Compound  Case  Theory  Remark  Result
freestanding (112)-oriented tetragonal Hf<sub>0.5</sub>Zr<sub>0.5</sub>O<sub>2</sub> (P42/nmc) thin film with a thickness of 7 cation layers  orientation given in the axes of a 3.6 × 3.6 × 5.2 Å cell, Hf planes alternating with Zr planes, both faces clean  r²SCAN+rVV10  not checked against measurements; it may have no barrier to the lower form; only metastable  effective coordination number in cation layer 1 (counted from the face with the higher vacuum level) 5.2; effective coordination number in cation layer 2 (counted from the face with the higher vacuum level) 5.8; effective coordination number in cation layer 3 (counted from the face with the higher vacuum level) 6.6; effective coordination number in cation layer 4 (counted from the face with the higher vacuum level) 6.2; effective coordination number in cation layer 5 (counted from the face with the higher vacuum level) 6.6; effective coordination number in cation layer 6 (counted from the face with the higher vacuum level) 5.8
bimolecular gas-phase exchange WH(O)F<sub>3</sub> + SiH<sub>4</sub> → WH<sub>2</sub>(O)F<sub>2</sub> + SiH<sub>3</sub>F  -  transition-state theory with Eckart tunneling on r²SCAN-D4//ωB97X-D3(BJ) (ωB97X-V for some structures)  not checked against measurements; part of the path wasn't followed, so the barrier may be higher  log10 of the rate constant in cm³ molecule⁻¹ s⁻¹ (100 °C, high-pressure limit) -24.0; log10 of the rate constant in cm³ molecule⁻¹ s⁻¹ (200 °C, high-pressure limit) -21.7; log10 of the rate constant in cm³ molecule⁻¹ s⁻¹ (300 °C, high-pressure limit) -20.2; log10 of the rate constant in cm³ molecule⁻¹ s⁻¹ (400 °C, high-pressure limit) -19.2